First-principles data

[r²SCAN] Li2PaAs2 in P-3m1: theoretical density = 6.10 g/cm³, cohesive energy (E_coh) = 4.07 eV atom⁻¹
[r²SCAN] BaCu2SiP3 in Ama2: theoretical density = 4.70 g/cm³, cohesive energy (E_coh) = 4.08 eV atom⁻¹, DOS at EF = 0.25 per eV per atom
[r²SCAN] LaNi8 in R-3m: theoretical density = 8.44 g/cm³, ΔE vs. competing phases = 110 meV atom⁻¹, cohesive energy (E_coh) = 4.62 eV atom⁻¹
[r²SCAN] K2Ge4Se9 in P1: theoretical density = 4.12 g/cm³, ΔE vs. competing phases = 42 meV atom⁻¹, cohesive energy (E_coh) = 3.23 eV atom⁻¹